Computed values

According to optB88-vdW//rev-vdW-DF2, HCHO(a) → HCO(a) + H(a) on Ru(0001) precovered with 2.9 trimethylenemethane/nm² (1.02 nm² cell, tmm: trimethylenemethane) (remark: the same calculation in rev-vdW-DF2 missed its lab check on clean surfaces' barriers) has an E<sub>TS</sub> − E<sub>IS</sub>, with the adsorbed reactant as initial state of 0.21 eV and a ΔΔE_TS (covered − clean, each vs. gas phase) of 0.40 eV.
According to r²SCAN+rVV10//rev-vdW-DF2, the reaction Ni(tmeda)Cl2* → Ni(tmeda)Cl* + Cl* on Ni/Si-terminated NiSi(111) precovered with 3.9 I per nm² (1.54 nm² cell, tmeda: tetramethylethylenediamine) (remark: the same calculation in rev-vdW-DF2 missed its lab check on clean surfaces' barriers; may be bound too weakly, as this method favours another spin) has an E<sub>TS</sub> − E<sub>IS</sub>, with the adsorbed reactant as initial state of 0.28 eV.
According to r²SCAN+rVV10//rev-vdW-DF2, the elementary step HCO* → CO* + H* on the Al/Cu-terminated η2-CuAl(001) surface, with cell axes ordered b < c < a (remark: the same calculation in rev-vdW-DF2 missed its lab check) has an E<sub>TS</sub> − E<sub>IS</sub>, with the adsorbed reactant as initial state of 0.91 eV.
According to r²SCAN+rVV10//rev-vdW-DF2, the reaction IrH(PF3)4* → IrH(PF3)3* + PF3* on Ir(111) precovered with 5.0 P per nm² (1.61 nm² cell) (remark: the same calculation in rev-vdW-DF2 missed its lab check on clean surfaces' barriers) has an E<sub>TS</sub> − E<sub>IS</sub>, with the adsorbed reactant as initial state of 0.81 eV and a transition-state energy referenced to the vapour-phase reactant of 0.03 eV.
At the optB88-vdW//rev-vdW-DF2 level, SiH<sub>3</sub>N(C(CH<sub>3</sub>)(NCH(CH<sub>3</sub>)<sub>2</sub>))(CH(CH<sub>3</sub>)<sub>2</sub>)* decomposition to SiH<sub>3</sub>* and iPr-amd* on CoSi<sub>2</sub>(110) with Co/Si termination (iPr-amd: N,N'-diisopropylacetamidinate) (remark: the same calculation in rev-vdW-DF2 missed its lab check; a lower, chelated state may have been missed; the path may rise further; it probably has a faster way to split; only an estimate, as no saddle converged) shows an E<sub>TS</sub> − E<sub>IS</sub>, with the adsorbed reactant as initial state of 0.03 eV.
According to r²SCAN+rVV10//rev-vdW-DF2, the reaction Ni(dmap)2* → Ni(CH3N(CH3)CH2C(CH3)O)(dmap)* + H* on Al/Ni-terminated NiAl(110) precovered with 1.8 dmap per nm² (1.64 nm² cell, dmap: 1-dimethylamino-2-propoxide) (remark: the same calculation in rev-vdW-DF2 missed its lab check on clean surfaces' barriers; the barrier may be too high, as the path starts above the reactants' lowest state; the layer rearranges into a higher form than its reference, and a lower one may exist; the search may have missed a lower arrangement of the layer) has an E<sub>TS</sub> − E<sub>IS</sub>, with the adsorbed reactant as initial state of 1.63 eV and a transition-state energy referenced to the vapour-phase reactant of 0.77 eV.
According to RPBE//rev-vdW-DF2, the reaction SiHCl3* → SiCl3* + H* on Si-terminated tetragonal MoSi2(112) precovered with 19.4 Mo per nm² (1.24 nm² cell) (remark: an adsorbed state may be short-lived; it may split as it lands; the path may rise further; only an estimate, as no saddle converged; further bonds break past the saddle) has an E<sub>TS</sub> − E<sub>IS</sub>, with the adsorbed reactant as initial state of 0.51 eV.
At the rev-vdW-DF2 level, the surface reaction NH<sub>2</sub>_ads → NH_ads + H_ads on single-crystal Rh(100) (remark: this method missed its lab check) shows an E<sub>TS</sub> − E<sub>IS</sub>, with the adsorbed reactant as initial state of 1.12 eV.
At the optB88-vdW//rev-vdW-DF2 level, the reaction Hf(CH3O)(MeCp)(CH3)* → Hf(MeCp)(CH3)* + CH3O* on Si-terminated HfSi(210) (axes b < c < a) (remark: the same calculation in rev-vdW-DF2 missed its lab check) shows an E<sub>TS</sub> − E<sub>IS</sub>, with the adsorbed reactant as initial state of 1.32 eV.
At the optB88-vdW//rev-vdW-DF2 level, the elementary step CH<sub>3</sub>CH<sub>2</sub>OH* → CH<sub>3</sub>CHOH* + H* on C<sub>6</sub>H<sub>6</sub>-covered Mo(110) with 1.7 preadsorbed C<sub>6</sub>H<sub>6</sub> per nm² (1.75 nm² of surface per periodic cell) (remark: the same calculation in rev-vdW-DF2 missed its lab check on clean surfaces' barriers) shows an E<sub>TS</sub> − E<sub>IS</sub>, with the adsorbed reactant as initial state of 0.69 eV and a reverse activation barrier from the separately adsorbed products of 0.97 eV.
According to rev-vdW-DF2, the AlH(CH<sub>3</sub>)<sub>2</sub>* → Al(CH<sub>3</sub>)<sub>2</sub>* + H* elementary reaction on Al-terminated RuAl ((100) facet) with 2.5 ethylcyclopentadienyl groups per nm² preadsorbed (1.61 nm² of surface per periodic cell) (remark: this method missed its lab check on clean surfaces' barriers; the layer rearranges into a higher form than its reference, and a lower one may exist; the search may have missed a lower arrangement of the layer) has an E<sub>TS</sub> − E<sub>IS</sub>, with the adsorbed reactant as initial state of 1.45 eV and a transition-state energy referenced to the vapour-phase reactant of 0.22 eV.
According to r²SCAN+rVV10//rev-vdW-DF2, the reaction Al(dmap)(CH3)2* → Al(dmap)(CH3)* + CH3* on Al/Cu-terminated θ-CuAl2(101) (dmap: 1-dimethylamino-2-propoxide) (remark: the same calculation in rev-vdW-DF2 missed its lab check; the surface itself rearranges) has an E<sub>TS</sub> − E<sub>IS</sub>, with the adsorbed reactant as initial state of 0.58 eV and a transition-state energy referenced to the vapour-phase reactant of -1.10 eV.
At the RPBE//rev-vdW-DF2 level, the reaction cyclo[CH2CH2CH2CH2CHCH]* → cyclo[CH2CH2CH2CHCHCH]* + H* on Si/Ti-terminated C54-TiSi2(131) (axes a < b < c) shows an E<sub>TS</sub> − E<sub>IS</sub>, with the adsorbed reactant as initial state of 0.64 eV and a transition-state energy referenced to the vapour-phase reactant of 0.60 eV.
At the rev-vdW-DF2 level, Si<sub>2</sub>Cl<sub>6</sub>(ads) → 2 SiCl<sub>3</sub>(ads) on TaSi<sub>2</sub>(10-12) (Si-terminated) with a preadsorbed Si coverage of 11.8 nm⁻² (1.53 nm² of surface per periodic cell) (remark: this method missed its lab check on clean surfaces' barriers) shows an E<sub>TS</sub> − E<sub>IS</sub>, with the adsorbed reactant as initial state of 1.46 eV, a transition-state energy referenced to the vapour-phase reactant of 0.78 eV and a ΔΔE_TS (covered − clean, each vs. gas phase) of 0.70 eV.
According to r²SCAN+rVV10//rev-vdW-DF2, Co(CO)<sub>2</sub>(NO)* → Co(CO)(NO)* + CO* on Co(0001) (remark: the same calculation in rev-vdW-DF2 missed its lab check; a ligand is bound by another atom than usual) has an E<sub>TS</sub> − E<sub>IS</sub>, with the adsorbed reactant as initial state of 0.66 eV.
At the RPBE//rev-vdW-DF2 level, CCHCH<sub>2</sub>CHCCHCHCO* → CHCHCCHCH<sub>2</sub>CHC* + CO* on Pt(111) shows an E<sub>TS</sub> − E<sub>IS</sub>, with the adsorbed reactant as initial state of 0.71 eV.
According to r²SCAN+rVV10//rev-vdW-DF2, cleavage of Al(CH<sub>3</sub>)<sub>2</sub>Cl<sub>2</sub>* into Al(CH<sub>3</sub>)<sub>2</sub>Cl* + Cl* on a D0₂₃ ZrAl<sub>3</sub>(110) slab terminated by Al (remark: the same calculation in rev-vdW-DF2 missed its lab check) has an E<sub>TS</sub> − E<sub>IS</sub>, with the adsorbed reactant as initial state of 0.54 eV.
According to r²SCAN+rVV10//rev-vdW-DF2, the surface step CH<sub>2</sub>CHCH<sub>2</sub>* → CH<sub>2</sub>CHCH* + H* on the Si-terminated (011) facet of MnP-structured RhSi (axis convention b < a < c) at 10.1 Si/nm² precoverage (1.58 nm² of surface per periodic cell) (remark: the same calculation in rev-vdW-DF2 missed its lab check on clean surfaces' barriers; the surface itself rearranges; an adsorbed state may be short-lived; the search may have missed a lower arrangement of the layer) has an E<sub>TS</sub> − E<sub>IS</sub>, with the adsorbed reactant as initial state of 1.83 eV.
At the optB88-vdW//rev-vdW-DF2 level, the reaction Ta(CH3)3Cl2* → Ta(CH3)3Cl* + Cl* on Al-terminated Al3Ta(110) precovered with 3.6 CH3CH(CH2)CH3 per nm² (1.4 nm² cell) (remark: the same calculation in rev-vdW-DF2 missed its lab check on clean surfaces' barriers; the barrier may be too high, as the path starts above the reactants' lowest state; the saddle has no imaginary mode on a rigid slab; the layer rearranges into a higher form than its reference, and a lower one may exist) shows an E<sub>TS</sub> − E<sub>IS</sub>, with the adsorbed reactant as initial state of 1.00 eV and a transition-state energy referenced to the vapour-phase reactant of 0.31 eV.
According to rev-vdW-DF2, the reaction Ta(NH2)I4* → Ta(NH2)I3* + I* on N-terminated ε-TaN(10-11) (remark: this method missed its lab check) has an E<sub>TS</sub> − E<sub>IS</sub>, with the adsorbed reactant as initial state of 0.06 eV.
According to rev-vdW-DF2, Si<sub>2</sub>H<sub>6</sub>(ads) → SiH<sub>3</sub>SiH<sub>2</sub>(ads) + H(ads) over Cl-precovered (7.2 per nm²) Ru/Si-terminated RuSi(110) of the CsCl type (0.97 nm² of surface per periodic cell) (remark: this method missed its lab check on clean surfaces' barriers; the surface itself rearranges; the layer rearranges into a higher form than its reference, and a lower one may exist) has an E<sub>TS</sub> − E<sub>IS</sub>, with the adsorbed reactant as initial state of 0.83 eV and a ΔΔE_TS (covered − clean, each vs. gas phase) of 1.34 eV.
At the optB88-vdW//rev-vdW-DF2 level, CH<sub>3</sub>C(CH<sub>3</sub>)NCHCH(a) → CH<sub>3</sub>C(CH<sub>3</sub>)N(a) + C<sub>2</sub>H<sub>2</sub>(a) at the Al-terminated Ni<sub>2</sub>Al<sub>3</sub>(10-11) surface (remark: the same calculation in rev-vdW-DF2 missed its lab check) shows an E<sub>TS</sub> − E<sub>IS</sub>, with the adsorbed reactant as initial state of 0.85 eV.
At the optB88-vdW//rev-vdW-DF2 level, the reaction H2* → 2 H* on Si-terminated IrSi(011) (axes b < a < c) precovered with 7.6 Si per nm² (1.57 nm² cell) (remark: the same calculation in rev-vdW-DF2 missed its lab check on clean surfaces' barriers) shows an E<sub>TS</sub> − E<sub>IS</sub>, with the adsorbed reactant as initial state of 0.39 eV, a reverse activation barrier from the separately adsorbed products of 1.36 eV and a transition-state energy referenced to the vapour-phase reactant of 0.30 eV.
According to r²SCAN+rVV10//rev-vdW-DF2, the reaction Co(acac)3* → Co(acac)2* + acac* on Co/Si-terminated CoSi(100) precovered with 2.6 CH3 per nm² (1.56 nm² cell, acac: acetylacetonate) (remark: the same calculation in rev-vdW-DF2 missed its lab check on clean surfaces' barriers; the surface itself rearranges; DFT didn't follow the whole path; an earlier saddle may be higher; the slab's lower magnetic state isn't used) has an E<sub>TS</sub> − E<sub>IS</sub>, with the adsorbed reactant as initial state of 1.51 eV.